First-principles data

Task: estimate the B3LYP-D4/C-PCM with no outer waters result for the aqueous [Co(C$_{4}$H$_{13}$N$_{3}$)(H$_{2}$O)$_{3}$]²⁺ ion (octahedral, quartet, ligand bound by 3 amine N; ligand, in any protonation state: diethylenetriamine).
Answer: shortest bond length from Co to the ligand's amine N 2.137 Å, longest bond length from Co to the ligand's amine N 2.171 Å, shortest Co–O$_{w}$ bond distance 2.150 Å and Co–H2O bond length (max) 2.204 Å